Simulation summary

harmonic transition-state theory on rev-vdW-DF2 gives H₂O* dissociation to OH* + H* on F/Mo(110) with 10.7 F atoms/nm² (slab cell with a surface area of 1.12 nm²) (remark: this method missed its lab check on clean surfaces' barriers; the layer has a lower arrangement that the search missed; the barrier may be too high, as the path starts above the reactants' lowest state) a log10 of the forward rate constant in s⁻¹ (200 °C) of 5.5, a log10 of the forward rate constant in s⁻¹ (300 °C) of 6.9, a log10 of the forward rate constant in s⁻¹ (400 °C) of 7.8 and a log10 of the backward rate constant in s⁻¹ (300 °C, per site at unit coverages) of -2.2.

harmonic transition-state theory on rev-vdW-DF2 gives the loss of one H atom from adsorbed CCCHCHCHCC to the Ru(101̄5) surface, leaving CCCHCCHCC* and H* (remark: this method missed its lab check on barriers) a log10 of the forward rate constant in s⁻¹ (200 °C) of 2.3, a log10 of the forward rate constant in s⁻¹ (300 °C) of 4.2, a log10 of the forward rate constant in s⁻¹ (400 °C) of 5.5 and a log10 of the backward rate constant in s⁻¹ (300 °C, per site at unit coverages) of 1.5.